Simulation summary

Ru-Ir-Co compound RuIr$_2$Co in C2/m, biaxially strained by -1.6% in the (001) plane; MACE-MPA-0 (machine-learned potential); elastic strain energy 14.04 meV atom⁻¹; average in-plane normal stress (+ tensile, − compressive) -10.63 GPa
HfZrSi2O8 in I-4m2, +2% biaxial strain in the (110) plane, other dimensions held; MACE-MPA-0 (machine-learned potential); elastic strain energy 13.32 meV atom⁻¹; average in-plane normal stress (+ tensile, − compressive) 9.189 GPa
GeSi$_5$N$_8$ in Pm, biaxially strained by -1.2% in the (001) plane; MACE-MPA-0+D3(BJ) (machine-learned potential); elastic strain energy 4.403 meV atom⁻¹; average in-plane normal stress (+ tensile, − compressive) -5.564 GPa
scandium aluminum oxide ScAlO$_3$ in C2/m, biaxially strained by +0.75% in the (001) plane; rigid-ion Morse (force field); elastic strain energy 1.314 meV atom⁻¹; average in-plane normal stress (+ tensile, − compressive) 2.636 GPa
costibite (CoSbS), biaxially strained by -3% in the (100) plane; r2SCAN; elastic strain energy 27.30 meV atom⁻¹; average in-plane normal stress (+ tensile, − compressive) -8.914 GPa
lead zirconium tin oxide Pb$_2$ZrSnO$_6$ in P4mm, +1% biaxial strain parallel to (110), zero out-of-plane strain; PET-MAD-S 1.6 (machine-learned potential); elastic strain energy 2.839 meV atom⁻¹; average in-plane normal stress (+ tensile, − compressive) 3.150 GPa
zinc bismuth tin oxide ZnBi$_2$SnO$_6$ in R3, +1.5% [11-20] uniaxial strain; PBEsol; elastic strain energy 0.683 meV atom⁻¹; uniaxial stress (+ tensile, − compressive) 1.233 GPa
potassium palladium fluoride K$_2$PdF$_4$ in I4/mmm, -3% biaxial strain parallel to (001), zero out-of-plane strain; PET-OMat-S (machine-learned potential); elastic strain energy 11.20 meV atom⁻¹; average in-plane normal stress (+ tensile, − compressive) -3.654 GPa